Calculations on K₂AlF₅·H₂O (space group Cmcm, orthorhombic) with r2SCAN yield a splitting of the top two valence bands of 0.00 eV.

With r2SCAN, we obtain for the potassium thorium neptunium nitride K₃Th₂NpN₆ (space group C2/m, monoclinic) a splitting of the top two valence bands of 0.56 eV.